DFT results

At the r2SCAN meta-GGA level, V6AuAl(312) (space group No. 200) shows a surface energy per unit area of 2.42 J m-2.
According to r2SCAN meta-GGA, CdAlBiTe(010) (space group No. 31) has a surface energy per unit area of 0.23 J m-2.
At the an optimally tuned hybrid level, SiO2 (space group No. 122) shows a calculated electronic band gap of 10.46 eV. As measured, SiO2 (quartz, P3121) has a band gap of 9.0 eV (approximate).
According to r2SCAN+rVV10, Rb2ZnGeTe4(100) (space group No. 121) has an IE (semilocal DFT) of 5.27 eV and a semilocal EA of 4.59 eV.
According to r2SCAN meta-GGA, Zr3GaC(010) (space group No. 63) has a ΔE_ads of undissociated H2O at the r²SCAN level of -1.07 eV.
At the HSE06, as a correction to r2SCAN+rVV10 level, Ge3N4(0001) (space group No. 159) (remark: about 0.3 eV less on a face of like energy) shows an ionisation energy calculated with HSE06 of 7.51 eV and an E_vac − EC (HSE06) of 3.65 eV.
According to r2SCAN meta-GGA, defect chalcopyrite HgGa2Se4 has a modulus of rigidity of 21 GPa and an E-modulus of 53 GPa.
According to r2SCAN meta-GGA, TiVIr2(311) (space group No. 63) has an E_vac − EF of 3.96 eV.
At the r2SCAN meta-GGA level, MnCoSn4 (space group I422) shows an atomic volume of 19.4 Å³/atom.
At the HSE06 hybrid DFT level, Zr4O5N2 (space group I4cm) shows a calculated smallest direct band-gap energy Eg,dir of 3.78 eV, a calculated SOC-corrected band gap of 3.62 eV, a density ρ of 6.04 g/cm3 and an energy relative to competing phases of 15 meV/atom.
At the r2SCAN meta-GGA level, Hf4GaC2 (space group No. 63) shows a density ρ of 12.21 g/cm3, an energy relative to competing phases of 35 meV/atom, a cohesive energy of 7.10 eV per atom and a DOS at the Fermi level of 0.41 per eV per atom.
According to r2SCAN meta-GGA, Dy5InGe2 (space group No. 140) has a modulus of rigidity of 43 GPa and an E-modulus of 106 GPa.
According to r2SCAN meta-GGA, TaW4 (space group No. 166) has an atomic volume of 16.2 Å³/atom.
According to r2SCAN meta-GGA, Ti6O2N(11-21) (space group No. 162) has an E_vac − EF of 4.03 eV.
According to RPBE, NiAs-type PtSb (space group P63/mmc) (remark: +0.71 eV on another face) has an E_ads of OH (RPBE) of 0.50 eV.
At the r2SCAN meta-GGA level, FeZn2 (space group No. 63) shows a net magnetization of 0.85 μB per atom.